{"formula": "cubic SnFeRuZr", "sg": "F-43m", "xc": "PBEsol+DMFT", "largest lasting moment of a d shell in the paramagnet [μB]": 0.170, "largest instantaneous moment of a d shell [μB]": 1.720, "mass enhancement of the quasiparticles": 1.464}
{"formula": "trigonal TiSiC2", "sg": "P3m1", "case": "at 12 GPa", "xc": "PBEsol+DMFT", "largest lasting moment of a d shell in the paramagnet [μB]": 0.000, "largest instantaneous moment of a d shell [μB]": 1.467}